First-principles data

La6O6SeS2 [P-31m]; DFT-PBEsol; second-order elastic constant C33: 167.2 GPa; second-order elastic constant C44: 63.60 GPa; polycrystalline Poisson's ratio ν (Hill average): 0.286; longitudinal wave speed c_L in a polycrystal: 5.370 km/s; aggregate shear-wave velocity V_S: 2.939 km/s; Debye temperature derived from elastic moduli: 362.4 K
Cu4Zn2SnGeSe8 [C2], at 0.5 GPa; DFT-HSE06; computed min. direct gap: 1.032 eV
ZrSeS [P-4m2], +0.5% uniaxial strain along [100]; GFN1-xTB (tight binding); cell volume per atom: 25.5 Å³/atom
PtNi3S6 [R-3], R-3 order with 50% unlike pairs; PET-OMat-S (machine-learned potential); cell volume per atom: 15.7 Å³/atom
Mn4ZnGaC2 [P-6m2]; MACE-MPA-0 (machine-learned potential); lowest Γ-point phonon frequency excluding acoustic modes (imaginary reported as negative): 75.44 cm-1
diindium selenide [Fmm2]; DFT (LDA); computed bandgap energy: 0.00 eV
La2NOCl [P3m1]; DFT-r2SCAN; E_form: -2.77 eV atom⁻¹
Ag2SnGeSi2P6 [P1], P1 order with 50% unlike pairs; DFT-r2SCAN; DOS near E_F (about ±0.4 eV): 0.091 states/eV per atom; energy difference ΔE with respect to the P1 arrangement having 71% dissimilar-atom pairs: -1.535 meV per atom
Ir2Rh3Ag [P3m1]; OFR2; DOS near E_F (about ±0.2 eV): 1.252 states/eV per atom
Ta3Ag2 [I4/mmm]; DFT-PBEsol; DOS near E_F (about ±0.2 eV): 0.590 states/eV per atom
tin sesquiselenide [R-3m]; rVV10 (remark: without LO-TO splitting); top zone-centre optical mode: 186 cm-1
Pd2Ag [I4/mmm]; PET-OMat-S (machine-learned potential); E_form: -0.04 eV atom⁻¹